formula & system & functional & remark & result \\
\hline
cubic O$_3$Sc$_2$ & Si interstitial defect & DFT (r2SCAN) & - & Q$_{Bader}$(Si), q = +1 1.91 e \\
Si_Ti in the a-HfO$_2$/a-SiO$_2$ stack between TiN(001) contacts with 1.7 excess O per nm² & in the electrode's outer plane at interface 1 (with the amorphous HfO2), at a site bonded to 5 N + 1 O, 8.6×10¹³ per cm² & DFT-PBEsol & one site in one model & charge state of the Si atom by Bader charge partitioning 2.96 e \\
Si on Ti's site in a stack of amorphous HfO2 between TiN(001) electrodes & in the electrode's outer plane at interface 1, at a site bonded to 5 N + 1 O, 8.6×10¹³ per cm² & hybrid DFT (HSE06) & one site in one model & charge state of the Si atom by Bader charge partitioning 3.08 e \\